Compound  Theory  Shortest distance to an Rh atom at the transition state of the lowest-barrier hop [angstrom]  Transition-state height above the clean surface's topmost atom, for the lowest-barrier hop [angstrom]  Bader charge at the saddle point of the lowest-barrier hop [e]  Magnitude of the adatom's Hirshfeld spin moment at the transition state of the lowest-barrier hop [Bohr magnetons]
one Al adatom on strained Rh(111) (ε_xx = ε_yy = +3%)  PBEsol  2.33  1.76  1.16  0.00